Calculated properties

## Ag6NiCl12 (R-3)
r2SCAN+U+rVV10 results
mean Bader effective charge QB of Ag: 0.78 e
mean Bader effective charge QB of Ni: 1.18 e
mean Bader effective charge QB of Cl: -0.49 e

## Gd2V2O7 (C2), Mössbauer signal from 155Gd nuclei
r²SCAN results
site-averaged isomer shift δIS (rel. to SmPd3 source): 0.51 mm/s

## BaPd2Ga2 (C2/c)
r²SCAN results
gallium 4p occupation number per atom: 2.3
mean energy of the filled gallium 4p states measured from the Fermi level: -2.62 eV

## Rb2MnP4O12 (P2_1/c)
r2SCAN+U results
minimum P–O interatomic distance: 1.48 Å
minimum Mn–O interatomic distance: 2.16 Å
minimum Rb–O interatomic distance: 2.84 Å

## SrTi2Nb2O6 (P4/mmm)
r2SCAN+U results
real part of the dielectric function at 633 nm: 6.2
Im(ε) at 633 nm: 12

## CaMgPd2Ge2 (P-3m1)
r²SCAN results
V/N: 18.9 Å³/atom

## Y3Ni3Cu (Cmcm)
r²SCAN results
ΔHf: -0.35 eV per atom

## ordered Mg0.5Hg0.5Se (P3m1)
r²SCAN results
r2SCAN-calculated gap in the absence of spin-orbit effects: 0.71 eV